Simulation summary

With r²SCAN ΔSCF on r²SCAN+rVV10 geometries, we obtain for a surface N atom (bonded to 3 Si, and to Si of the adsorbate; level with the adsorbate-free surface's top heavy atom) beside intact adsorbed SiMe2(NMe2)2 on pristine (0001) facet of β-phase Si3N4 (at a coverage of 0.67/nm²) (remark: its lab check passed, but had no case like this; the surface is metastable, as it has a lower form; at best metastable, as a reacted form is lower) a N 1s binding energy (referenced to the vacuum level of the adsorbate-free surface, calibrated to one measured line) of 403.53 eV, a N 1s core-level shift with respect to the substrate line of 0.89 eV, an initial-state N 1s chemical shift referenced to the substrate signal of 1.00 eV and a relaxation contribution to the N 1s chemical shift with respect to the substrate peak of -0.11 eV.

Calculations on an N atom (bonded to N and O) of intact adsorbed N2O on fluorinated m-HfO2(001) with 7.6 bridging F/nm² (at a coverage of 0.95/nm²) with HSE06 ΔSCF on r²SCAN+rVV10 geometries (remark: its lab check passed, but had no case like this; one of several forms of this termination; the surface is metastable, as it has a lower form; less sure, as electrons probably drifted into a level that the hole pulls down) yield a N 1s binding energy (referenced to the vacuum level of the adsorbate-free surface, calibrated to one measured line) of 412.19 eV.